Calculated properties

We ran HSE on F_O-P_Si in hafnium silicate (HfSiO₄) in I4₁/amd (lowest formation energy configuration for each q) (remark: the pair may not be bound; not checked against measurements) and found that its transition level above the valence band top at a hydrostatic volume change of -1.5% (+2/0) is 3.859 eV, its transition level above the valence band top at a hydrostatic volume change of +1.5% (+2/0) is 3.845 eV, its transition level above the valence band top at -2% biaxial strain in the (001) plane (+2/0) is 3.805 eV, its transition level above the valence band top at +2% biaxial strain in the (001) plane (+2/0) is 3.898 eV, its transition level above the valence band top at -1% strain under uniaxial stress along [100] in the most favourable orientation (+2/0) is 3.849 eV and its transition level above the valence band top at +1% strain under uniaxial stress along [100] in the most favourable orientation (+2/0) is 3.872 eV.
We ran RPBE//rev-vdW-DF2 on the reaction Ru(EtCp)(dmpd)* → Ru(EtCp)* + dmpd* on Ru(0001) precovered with 7.5 NH per nm² (1.59 nm² cell, dmpd: 2,4-dimethylpentadienyl) (remark: the layer has a lower arrangement that the search missed; DFT didn't follow the whole path; the reactant is unbound in this method, so this means little) and found that its activation barrier from the adsorbed reactant is 2.84 eV.
We ran binary-encounter-Bethe (BEB) theory on G0W0 levels//ωB97X-D3(BJ) on gaseous GaF3(py) (name: trifluoro(pyridine)gallium) (remark: not checked against measurements) and found that its total electron-impact ionization cross section at 100 eV is 18.1 Å², its total electron-impact ionization cross section at 200 eV is 15.6 Å², its total electron-impact ionization cross section at 500 eV is 9.99 Å² and its total electron-impact ionization cross section at 1000 eV is 6.31 Å².
We ran PBEsol (partly with r2SCAN force constants) + T-matrix and Boltzmann transport on Clᵢ in zinc-blende boron arsenide (defects of charge +1, ignoring scattering from mobile carriers) (remark: the same calculation in r2SCAN missed its lab check on dopants that give free carriers; from a small supercell, whose images affect the defect strongly; rough, as an atom is too loosely held to be harmonic) and found that its threshold defect concentration (lowering the lattice thermal conductivity at 300 K by 10%) is 6.3e+17 cm⁻³ and its threshold defect concentration (lowering the lattice thermal conductivity at 300 K by 50%) is 6.6e+18 cm⁻³.